Computed values

Crystal; Space group; Case; Method; Remark; ²⁷Al isotropic hyperfine coupling constant [MHz]; Axial part b of the aluminum-27 hyperfine interaction (A∥ = A_iso + 2b) [MHz]
θ-Al2O3; C2/m; Mg on Al's site next to Mg on Al's site, charge +1, spin 3/2, on the Al site with 4 O at a mean 1.77 Å and the Al site with 6 O at a mean 1.93 Å, about C1 symmetry, nucleus: Al with 6 O at 1.88 to 1.93 Å, 1.88 Å from the atom with the most spin; DD-PBE0 on HSE06 geometries; the isotropic part lacks core polarization; -6.90; 0.47
wurtzite AlN; P6₃mc; O–Ti complex (ON–TiAl), charge -1, spin 3/2, about C1 symmetry, nucleus: Al with 4 N at 1.87 to 1.90 Å, 5.3 Å from the atom with the most spin; PBEsol on HSE06 geometries; the isotropic part lacks core polarization; 9.05; 0.47